DFT results

HSE run on Ti7Sn4 (C2/m) finished: density of states within about 0.4 eV of the Fermi level = 0.641 states/eV per atom
r²SCAN+rVV10 run on ordered Cd0.875Zn0.125Se0.625Te0.375 (#156), selenium-site bromine (Br_Se) (site 3 of 5), 1/15 substitution finished: substitution energy = 0.65 eV
GGA-PBEsol run on Co1 Fe1 Mn1 Ti1 (#216) finished: lowest optical phonon at the zone centre (negative if imaginary) = 199.6 cm⁻¹
r²SCAN run on Br6 Cs2 Mg1 Sr1 (#225), strontium-site lanthanum (La_Sr), doped with 14.3% lanthanum finished: lattice constant a = 11.32 Å, mean distance from the doped site to its 6 nearest neighbours = 3.007 Å, change in volume per atom = 0.127 %
HSE run on rock-salt BaO (Fm-3m) finished: calculated widest gap near the Fermi level = 3.298 eV, calculated gap between filled and empty levels = 3.298 eV; vs experiment: band gap 4.0 eV (rocksalt)
optB86b-vdW run on ordered Mg0.125Cd0.5Hg0.375S (#156), mercury-site antimony (Sb_Hg) (site 3 of 3), 1/9 substitution (remark: doubtful: it includes the strain energy of another functional's geometry) finished: substitution energy = 1.09 eV
GGA-PBEsol run on BaPdCuSi (R3m), (11-20) surface, 8.4 Å film finished: density of states within about 0.2 eV of the Fermi level = 0.640 states/eV per atom
r²SCAN+rVV10 run on P (#38), neutral interstitial hydrogen (H_i), pure-element reservoirs, 24-atom supercell finished: defect formation energy = 0.67 eV
DFT-LDA run on Ca6O5F (C2/m), Cl substituting for O (site 3 of 3), 1 in 15 finished: density of states within about 0.4 eV of the Fermi level = 0.226 states/eV per atom
PBEsol+DMFT run on Ca1 In4 Mn1 Se8 (#160) finished: largest lasting moment of a d shell in the paramagnet = 4.450 μB, largest instantaneous moment of a d shell = 4.497 μB
rSCAN run on Ba1 Ir4 Si4 (#87), silicon-site antimony (Sb_Si), 1/12 substitution (remark: doubtful: it includes the strain energy of another functional's geometry) finished: substitution energy = 2.11 eV
rev-vdW-DF2 run on As2 S1 Se2 (#166), two-dimensional crystal, 3 layers thick finished: electron affinity = 4.86 eV
EAM (force field) run on Cu2 Ta3 (#139) finished: shear modulus (Hill average) = 42.64 GPa, Young's modulus (Hill average) = 115.0 GPa, elastic constant C11 = 146.7 GPa, elastic constant C12 = 117.8 GPa, elastic constant C13 = 110.5 GPa, elastic constant C33 = 170.1 GPa
GGA-PBEsol run on Ag2 Au3 Zn2 (001) (#12), t_film = 18.9 Å finished: surface energy = 1.39 J/m2
HSE run on Ca2 Pt3 Rh1 Sn4 (#115), neutral calcium vacancy (V_Ca), 30 atoms per supercell finished: density of states within about 0.4 eV of the Fermi level = 0.365 states/eV per atom
HSE run on V5InB2 (Immm) finished: calculated band gap = 0.00 eV
rev-vdW-DF2 run on ordered Sn0.5Ge0.5As2Te4 (#12) finished: energy of mixing from GeAs2Te4 and SnAs2Te4 in the R-3m structure = 3.521 meV/atom
rSCAN run on LaPd4AlIn (I-4m2) (remark: doubtful: it includes the strain energy of another functional's geometry) finished: energy of formation = -0.80 eV/atom
HSE run on MgCu5 (F-43m), Pb substituting for Mg, 1 in 4 finished: substitution energy = 0.75 eV
vdW-DF2 run on As1 Ca2 Cd1 Sb1 (#36), cadmium-site aluminum (Al_Cd), 1/6 substitution (remark: doubtful) finished: substitution energy = 0.22 eV
r²SCAN run on In1 Sb1 Se1, antimony-site lead (Pb_Sb) (site 2 of 2) in a sheet, 1/12 substitution (remark: doubtful) finished: ionization energy = 5.15 eV
GGA-PBEsol run on In4 Rh3 (#166) finished: lowest optical phonon at the zone centre (negative if imaginary) = 78.62 cm⁻¹
HSE run on K1 Sb2 Se4 (#2), selenium-site sulfur (S_Se) (site 1 of 4), 1/16 substitution finished: calculated widest gap near the Fermi level = 1.548 eV, calculated gap between filled and empty levels = 1.548 eV
r²SCAN+rVV10 run on C6 Ti5 Zr1 (#164) finished: density of states within about 0.4 eV of the Fermi level = 0.142 states/eV per atom
r²SCAN run on ordered YIn0.5Al0.5N2 (#6), neutral aluminum vacancy (V_Al), 32 atoms per supercell finished: calculated widest gap near the Fermi level = 0.551 eV, calculated gap between filled and empty levels = 0.551 eV
optPBE-vdW run on Au1 Ni3 Zn2 (110) (#123), t_film = 7.9 Å (remark: doubtful: it includes the strain energy of another functional's geometry) finished: surface energy = 1.37 J/m2
HSE run on Ba2CdBi2 (Cmc21), (100) surface, 5.0 Å film finished: mean distance to the nearest neighbour = 3.078 Å, distance between the film's outermost nuclei = 7.538 Å, shortest distance between two atoms = 2.887 Å
r²SCAN run on D019 WIr3 (10-11) (#194), t_film = 9.7 Å finished: surface energy = 3.46 J/m2
HISS run on TiNi4P2 (P42/mnm), (001) surface, 3.5 Å film finished: calculated band gap = 0.00 eV
r²SCAN+rVV10+SOC run on VHfNbC3 (P3m1), (11-20) surface, 4.7 Å film (remark: doubtful: it includes the strain energy of another functional's geometry) finished: surface energy = 3.76 J/m2
r²SCAN run on B2 Nb1 O6 Rb1 (#31), niobium-site tantalum (Ta_Nb), 1/4 substitution finished: lattice constant a = 7.490 Å, lattice constant b = 3.949 Å, lattice constant c = 9.487 Å, mean distance from the doped site to its 6 nearest neighbours = 1.985 Å, change in volume per atom = -0.172 %
TM run on Al1 Cu1 Mg2 Se4 (#121), magnesium-site zinc (Zn_Mg), 1/8 substitution (remark: doubtful: it includes the strain energy of another functional's geometry) finished: substitution energy = 1.25 eV